Ir2ZnSi [P4/mmm] by GGA-PBEsol → bulk modulus K 239 GPa
copper indium diselenide [I-42m] by PET-MAD-S 1.6 (machine-learned potential) → bulk modulus K 23 GPa; vs measured: CuInSe2 (chalcopyrite, I-42d): bulk modulus = 62 GPa